DFT results

MoP2 (molybdenum diphosphide) (Cmc21, orthorhombic), (010) slab, film thickness 22.5 Å | r²SCAN (remark: doubtful: it includes the strain energy of another functional's geometry) | specific surface energy 1.36 J/m2
Ga4Al2N3P3 (P3m1, trigonal) | revPBE (remark: doubtful: it includes the strain energy of another functional's geometry) | formation energy -0.28 eV per atom
Au3CuSn4 (100) (C2/m, monoclinic), film thickness 5.5 Å | PBE | mean NN distance 2.703 angstrom | separation of the film's two opposite outermost atomic planes 5.208 angstrom | shortest nearest-neighbor distance 2.606 angstrom
tetragonal FeTe (P4/nmm), sheet, 3 layers | rev-vdW-DF2 | DOS within ~0.2 eV of EF 0.665 states/eV per atom | spin polarization near the Fermi level 10.73 % | maximum site-projected spin moment 2.032 μ_B
Ba2Sr2HfZr3O12 (P-1, triclinic) | r²SCAN | formation energy -3.66 eV per atom
vacancy-ordered double perovskite cesium hexachloromolybdate(IV) | PBE | maximum site-projected spin moment 1.337 μ_B
Cd3Zn3S5Se (P3m1), neutral Zn vacancy (next to 3 S and 1 Se), 36-atom cell | PBEsol | maximum site-projected spin moment 0.004 μ_B
CaLi2 (100) (I4/mmm, tetragonal), film thickness 13.3 Å | PW91 | work function φ 2.84 eV
alpha-Ga2O3 (R-3c) | r²SCAN | calculated largest gap near EF 3.460 eV | calculated highest occupied to lowest unoccupied eigenvalue gap 3.460 eV; vs expt.: band gap 5.1 eV (α, corundum)
WMoO6 (Pm, monoclinic), ultrathin sheet, 2 monolayers | LDA (remark: doubtful) | ionization potential 7.99 eV
Hf2Zr2Se3STe4, sheet | PBEsol | mean NN distance 2.679 angstrom | thickness excluding van der Waals radii 3.720 angstrom | cell parameter a 7.574 angstrom | unit-cell edge length b 13.08 angstrom | avg. distance from Se to its 3 NNs 2.674 angstrom | avg. distance from S to its 3 NNs 2.534 angstrom
MgCO3 (magnesium carbonate) (Pnma, orthorhombic), (110) slab, film thickness 4.7 Å | PBE | calculated Eg (direct) 4.043 eV